Computed values

MACE-MPA-0 (machine-learned potential) run on TiRh3In2 (space group P4/mmm) finished: bulk modulus = 134 GPa
PET-OMAD-S (machine-learned potential) run on ZrAuZn2 (space group Fm-3m) finished: bulk modulus = 128 GPa
MACE-MPA-0+D3(BJ) (machine-learned potential) run on Mg2AlGaS5 (space group C2/m) finished: bulk modulus = 51 GPa
EAM (force field) run on NiCu2AgAl (space group Pm) finished: bulk modulus = 114 GPa
DFT (PBEsol) run on Ti4CP2N (space group P-3m1) finished: bulk modulus = 206 GPa
DFT (PBEsol) run on LiRaAgAs2 (space group I-4m2) finished: bulk modulus = 54 GPa
SevenNet-l3i5 (machine-learned potential) run on La4B2O2N3 (space group Cm) finished: bulk modulus = 135 GPa
DFT (r2SCAN) run on NiInSn (space group F-43m) (remark: doubtful: the k-mesh, or the interpolation on it, may be too coarse) finished: bulk modulus = 96 GPa
DFT (PBEsol) run on BaSbAs (space group P21/m) finished: bulk modulus = 25 GPa
PET-OMat-S (machine-learned potential) run on W2Mo2Co (space group Cm) finished: bulk modulus = 237 GPa
DFT (PBEsol) run on Zr4Ir4SiGe3 (space group Pm) finished: bulk modulus = 206 GPa
r²SCAN+rVV10 run on Zn4TeSe3 (space group I4mm) finished: bulk modulus = 25 GPa
SevenNet-l3i5 (machine-learned potential) run on NbAu (space group Cmme) (remark: doubtful: it relaxed to a cell whose proportions differ from the given one's by over 8%) finished: bulk modulus = 174 GPa
MACE-MPA-0 (machine-learned potential) run on WRh3 (space group I4/mmm) finished: bulk modulus = 310 GPa
DFT (r2SCAN) run on La2Ru2SnSi (space group P4mm) finished: bulk modulus = 71 GPa
rVV10 run on ZrS2I2 (space group C2/m) finished: bulk modulus = 19 GPa
DFT (PBEsol) run on W2Mo2NbCrC6 (space group Cm) (remark: doubtful: it relaxed to a cell whose proportions differ from the given one's by over 8%) finished: bulk modulus = 361 GPa
SevenNet-0 (machine-learned potential) run on Li3NbO4 (space group Pmn21) finished: bulk modulus = 57 GPa
rVV10 run on WMo3S3Te5 (space group Pm) finished: bulk modulus = 42 GPa
rVV10 run on Mn2GeBr6 (space group C2/m) finished: bulk modulus = 23 GPa
DFT (PBEsol) run on CoPt3Ni4 (space group P4/mmm) finished: bulk modulus = 247 GPa
DFT (LDA) run on CuI2Br (space group P21/m) finished: bulk modulus = 28 GPa
PET-MAD-S 1.6 (machine-learned potential) run on Pd3Ga (space group P63/mmc) finished: bulk modulus = 152 GPa
PET-OMat-S (machine-learned potential) run on Cu4ZnCdAl2Te8 (space group Amm2) finished: bulk modulus = 48 GPa
DFT (PBEsol) run on MnCo2Ga3 (space group P4/mmm) finished: bulk modulus = 176 GPa
MACE-MPA-0 (machine-learned potential) run on YNp3H8 (space group Pm-3m) finished: bulk modulus = 69 GPa
DFT (PBEsol) run on SnGeSiO6 (space group P312) finished: bulk modulus = 233 GPa
DFT (PBEsol) run on Mg2Sc2Pd (space group I4/mmm) finished: bulk modulus = 60 GPa
PET-OMat-S+D3(BJ) (machine-learned potential) run on W4SnS10 (space group Cm) finished: bulk modulus = 50 GPa
DFT (PBEsol) run on zinc-blende AlN finished: bulk modulus = 200 GPa [measured: AlN (P63mc): bulk modulus 205 GPa]
MACE-MPA-0 (machine-learned potential) run on Hf2TiSiC4 (space group P3m1) (remark: doubtful: it relaxed to a cell whose proportions differ from the given one's by over 8%) finished: bulk modulus = 141 GPa
PET-OMAD-S (machine-learned potential) run on LaY5SbAs5 (space group P1) finished: bulk modulus = 73 GPa